First-principles data

formula, space group, system, functional, remark, result
HgCa2Br6, "C2/m, monoclinic", "free-standing 2D crystal, 2 layers", r2SCAN+D3(BJ)-ATM, -, directional harmonic mean hole mass ⟨1/m_h*⟩⁻¹ 0.947 mₑ
Sr2CuO3, Immm, -, MS-PBEl, doubtful: it includes the strain energy of another functional's geometry, formation energy -2.03 eV atom⁻¹